r2SCAN+rVV10 predicts that Th4Ge3N2 in #12 has a G of 45 GPa and a Young's modulus of elasticity of 113 GPa.
r2SCAN+rVV10 gives Pd5Se4 in #14 a G of 30 GPa and a Young's modulus of elasticity of 83 GPa.
DFT (r2SCAN) predicts that Os5ZnSi4 in P4/mmm has a G of 111 GPa and a Young's modulus of elasticity of 295 GPa.
DFT (r2SCAN) predicts that ordered MgSe0.2S0.8 in #139 has a G of 55 GPa and a Young's modulus of elasticity of 132 GPa.
DFT (r2SCAN) gives Pr2Ti3O8Br2 in #60 a G of 47 GPa and a Young's modulus of elasticity of 119 GPa.
DFT (r2SCAN) predicts that HfVP in #62 has a G of 122 GPa and a Young's modulus of elasticity of 303 GPa.
DFT (r2SCAN) predicts that BaMg6Zn4 in P-6m2 has a G of 30 GPa and a Young's modulus of elasticity of 72 GPa.
DFT (r2SCAN) predicts that lanthanum metaphosphate in #20 has a G of 26 GPa and a Young's modulus of elasticity of 70 GPa.
r2SCAN+rVV10 predicts that Na2TlSb in Fm-3m has a G of 23 GPa and a Young's modulus of elasticity of 54 GPa.
DFT (r2SCAN) predicts that Ba2Ta5O9 in #123 has a G of 126 GPa and a Young's modulus of elasticity of 315 GPa.
DFT (r2SCAN) gives Nb2Sb4O11 in P-1 a G of 34 GPa and a Young's modulus of elasticity of 82 GPa.
r2SCAN+rVV10 predicts that Na2HfSe3 in #12 has a G of 29 GPa and a Young's modulus of elasticity of 71 GPa.
r2SCAN+D4 gives Bi2TeSe6 in C2/m a G of 8 GPa and a Young's modulus of elasticity of 23 GPa.
DFT (r2SCAN) gives Y2ReAl3 in #194 a G of 68 GPa and a Young's modulus of elasticity of 168 GPa.
DFT (r2SCAN) predicts that W5N6 in #193 has a G of 242 GPa and a Young's modulus of elasticity of 591 GPa.
DFT (r2SCAN) predicts that Mn8FeNi9Al18 in #12 has a G of 78 GPa and a Young's modulus of elasticity of 192 GPa.
r2SCAN+rVV10 gives TlCu2Te2 in #139 a G of 16 GPa and a Young's modulus of elasticity of 43 GPa.
DFT (r2SCAN) gives RhBiSb in P21/c a G of 55 GPa and a Young's modulus of elasticity of 139 GPa.
r2SCAN+U gives Cu20CrO12(AsO4)7 in #1 a G of 44 GPa and a Young's modulus of elasticity of 115 GPa.
DFT (r2SCAN) gives ThMo2Si2C in P4/mmm a G of 108 GPa and a Young's modulus of elasticity of 274 GPa.
r2SCAN+rVV10 predicts that ordered Mg0.5Hg0.25Cd0.25Se in #31 has a G of 15 GPa and a Young's modulus of elasticity of 40 GPa.
DFT (r2SCAN) predicts that PrMg2Ni7Al2 in #166 has a G of 65 GPa and a Young's modulus of elasticity of 165 GPa.
DFT (r2SCAN) gives Sc3Zr4N8 in #12 a G of 157 GPa and a Young's modulus of elasticity of 378 GPa.
r2SCAN+rVV10 predicts that Sc2Mg in Cmcm has a G of 26 GPa and a Young's modulus of elasticity of 68 GPa.
r2SCAN+rVV10 predicts that Li15Mg4Ge in #123 has a G of 11 GPa and a Young's modulus of elasticity of 28 GPa.
DFT (r2SCAN) predicts that Ti8H in #164 has a G of 31 GPa and a Young's modulus of elasticity of 85 GPa.
r2SCAN+U+rVV10 predicts that Ti2GeO6 in #162 has a G of 144 GPa and a Young's modulus of elasticity of 364 GPa.
DFT (r2SCAN) predicts that Ti3Rh2Cd3 in #189 has a G of 49 GPa and a Young's modulus of elasticity of 132 GPa.
DFT (r2SCAN) gives cadmium pyrotantalate in #12 a G of 28 GPa and a Young's modulus of elasticity of 77 GPa.
r2SCAN+rVV10 gives Mg2CdSeS2 in #36 a G of 18 GPa and a Young's modulus of elasticity of 48 GPa.
DFT (r2SCAN) gives ZnInAsTe in R3m a G of 26 GPa and a Young's modulus of elasticity of 68 GPa.
DFT (LDA) predicts that Nb3N in Pnma has a G of 97 GPa and a Young's modulus of elasticity of 255 GPa.